{"formula": "O2 on α-cristobalite SiO2(101) with 2.4 trimethylsiloxy and 2.4 OH groups per nm²", "case": "adsorbed as the whole molecule, 0.61 per square nanometre", "xc": "r2SCAN+rVV10", "remark": "one of several forms of this termination; at best metastable, as a reacted form is lower in r2SCAN+rVV10", "deformation energy of the surface [eV]": 0.00, "adsorbate preparation energy [eV]": 0.00, "adsorbate-surface interaction energy E_int at the adsorbed geometry [eV]": -0.21, "adsorption energy contribution from nonlocal vdW correlation [eV]": -0.13, "change in zero-point energy upon adsorption [eV]": 0.02, "highest harmonic vibrational frequency of the adsorbate [cm-1]": 1622}
{"formula": "BuSH adsorbed on Ru(0001), with a full layer of H in fcc hollows", "case": "coverage 0.99 per nm², intact", "xc": "r2SCAN+rVV10", "deformation energy of the surface [eV]": 0.03, "adsorbate preparation energy [eV]": 0.03, "adsorbate-surface interaction energy E_int at the adsorbed geometry [eV]": -0.70, "adsorption energy contribution from nonlocal vdW correlation [eV]": -0.48}